Simulation summary

We ran r2SCAN+rVV10 on Sr5Ti4O13 in the Ruddlesden-Popper structure with lanthanum and sodium dopants on strontium sites (1 La and 1 Na in 2 formula units) (lowest-energy config. found, stress σ = 0, s.g. P1) (remark: not checked against measurements) and found that its mean bond length of Ti is 1.943 Å, its shortest bond of Ti is 1.833 Å, its effective coordination number of Ti is 5.8, its largest displacement of Ti from its ideal site is 0.21 Å and its largest displacement of O from its ideal site is 0.30 Å. When rutile TiO2 with 3 B for Ti and 1 interstitial B in 12 formula units (lowest arrangement found, stress-free, space group P1) is calculated with r2SCAN+rVV10 (remark: not checked against measurements; the rutile cell is partly reconstructed; the rutile cell can't hold a distortion that may lower it), the mean bond length of Ti is 1.929 Å, the shortest bond of Ti is 1.767 Å, the effective coordination number of Ti is 5.3, the largest displacement of Ti from its ideal site is 0.23 Å, the mean bond length of B is 1.405 Å and the shortest bond of B is 1.347 Å. We ran r2SCAN+rVV10 on α-PbO2-type TiO2 co-doped with 1 P on Ti sites and 1 N on O sites in 16 formula units (lowest-energy config. found, stress σ = 0, s.g. P1) (remark: not checked against measurements; the α-PbO2-type cell's phonons weren't tested) and found that its mean bond length of Ti is 1.937 Å, its effective coordination number of Ti is 5.4, its mean bond length of P is 1.572 Å and its effective coordination number of P is 3.9. We ran r2SCAN+rVV10 on a periodically repeated stack of (001)-oriented TiO2 and ZrO2 layers on a common anatase lattice (C2 phase, 5/1 stacking of cation planes, no applied stress) (remark: not checked against measurements) and found that its mean bond length of Ti is 1.952 Å, its shortest bond of Ti is 1.898 Å, its effective coordination number of Ti is 6, its largest displacement of Ti from its ideal site is 0.19 Å, its mean bond length of Zr is 2.050 Å and its shortest bond of Zr is 2.009 Å. When rutile-structured TiO2 with B-for-Ti and F-for-O substitutions (1 and 1, respectively, per 16-f.u. supercell) (lowest-energy config. found, stress σ = 0, s.g. P1) is calculated with r2SCAN+rVV10 (remark: not checked against measurements; the rutile cell can't hold a distortion that may lower it), the mean bond length of Ti is 1.945 Å, the shortest bond of Ti is 1.765 Å, the effective coordination number of Ti is 5.8, the largest displacement of Ti from its ideal site is 0.20 Å, the mean bond length of B is 1.390 Å and the shortest bond of B is 1.378 Å.